Computed values

According to r²SCAN+rVV10, discandium trisulfide(100) (space group Fddd, orthorhombic) (slab thickness = 3.7 Å) has an ionization potential of 6.18 eV.
According to DFT-r2SCAN, the (110) surface of triclinic CuWO4 (space group P-1) (6.9 Å film) (remark: not the ground state) has an ionization potential of 6.47 eV.
According to DFT-PBEsol, the (001) surface of scheelite-type KTcO4 (space group I41/a) (12.6 Å film) has an ionization potential of 7.64 eV.
According to DFT (LDA), a (010) film of dicesium selenide (thickness of about 10 Å, with substitution of the outermost Cs by K) has an ionization potential of 3.51 eV.
According to r²SCAN+D4, Mg₃S₂Se(010) (space group Immm, orthorhombic) (slab thickness = 10.6 Å) has an ionization potential of 5.36 eV.
At the DFT-r2SCAN level, ordered Hg₀.₅Zn₀.₅O(112̄0) (space group R3̄m, rhombohedral) (slab thickness = 9.6 Å) shows an ionization potential of 5.64 eV.
According to DFT-r2SCAN, a (001) film of Cr₂TeO₆ (thickness of about 9 Å, with substitution of the outermost O by S) has an ionization potential of 5.99 eV.
At the DFT-PBEsol level, AgHg₂InS₄(010) (space group Cm, monoclinic) (slab thickness = 10.3 Å) shows an ionization potential of 5.59 eV.
At the DFT-r2SCAN level, CsLiPbSe₂(001) (space group C2/m, monoclinic) (slab thickness = 9.8 Å) shows an ionization potential of 3.92 eV.
According to HISS, HfV₂O₆(110) (space group C2/m, monoclinic) (slab thickness = 6.5 Å) has an ionization potential of 7.65 eV.
At the DFT-HSE06 level, the (100) surface of YScIn2N4 (space group I-4m2) (4.7 Å film) shows an ionization potential of 4.32 eV.
At the r²SCAN+D4 level, ordered In₀.₄Ga₀.₂Al₀.₄As(010) (space group Imm2, orthorhombic) (slab thickness = 8.3 Å) shows an ionization potential of 5.27 eV.
According to DFT-r2SCAN, MgPb₄S₄Se(010) (space group C2/m, monoclinic) (slab thickness = 8.2 Å) has an ionization potential of 4.94 eV.
According to DFT-HSE06, SrNiF₄(010) (space group Cmc2₁, orthorhombic) (slab thickness = 7.2 Å) (remark: not the ground state) has an ionization potential of 7.88 eV.
According to DFT-r2SCAN, ordered Cd₀.₈Hg₀.₂Se₀.₂Te₀.₈(100) (space group Imm2, orthorhombic) (slab thickness = 4.5 Å) has an ionization potential of 5.62 eV.
According to DFT-r2SCAN, the (100) surface of Ga5NAs4 (space group Imm2) (3.8 Å film) has an ionization potential of 5.78 eV.